{"formula": "GaInPAs", "sg": "Pmm2", "case": "at 2 GPa", "xc": "GW (G0W0 from HSE06)", "calculated band gap [eV]": 1.53}
{"formula": "calcium zirconium oxide CaZrO₃", "sg": "P4/mbm", "xc": "DFT-PBEsol", "remark": "doubtful", "hole mass (harmonic mean over directions) [m_e]": 0.743}
{"formula": "MgB₂GeO₆", "sg": "R3̄", "case": "at p = 8 GPa", "xc": "r²SCAN+rVV10", "calculated smallest direct gap [eV]": 5.929}
{"formula": "Ta-Cd compound Ta₂Cd", "sg": "Fmmm", "xc": "DFT-r2SCAN", "density of states within about 0.2 eV of the Fermi level [states/eV per atom]": 0.608, "mean Fermi velocity [10⁵ m/s]": 4.860, "shear modulus (Hill average) [GPa]": 67.08, "Young's modulus (Hill average) [GPa]": 175.8, "Poisson's ratio (Hill average)": 0.311, "longitudinal speed of sound in a polycrystal [km/s]": 4.173}
{"formula": "copper cadmium oxide Cu₂CdO₄", "sg": "I4₁/a", "case": "biaxial ε∥ = +1.5%, (001) plane", "xc": "DFT-PBEsol", "energy relative to the unstrained cell [meV/atom]": 2.344, "mean in-plane stress, positive in tension [GPa]": 2.898}
{"formula": "In₃P₂Sb", "sg": "I4/mmm", "case": "at p = 3 GPa", "xc": "DFT-r2SCAN", "lattice constant a [Å]": 4.007, "lattice constant c [Å]": 16.82, "density [g/cm³]": 6.497, "mean distance to the nearest neighbour [Å]": 2.701, "shortest distance from Sb to its first shell of neighbours [Å]": 2.833, "longest distance from Sb to its first shell of neighbours [Å]": 2.960}
{"formula": "copper titanium oxide Cu₂TiO₄", "sg": "Fd3̄m", "xc": "DFT-PBEsol", "density of states within about 0.4 eV of the Fermi level [states/eV per atom]": 0.672, "spin polarisation near the Fermi level [%]": -70.83, "largest spin moment on one atom [μB]": 0.609}
{"formula": "ScSiTe₃", "sg": "P3̄1m", "xc": "SCAN+rVV10", "formation energy [eV per atom]": -0.74}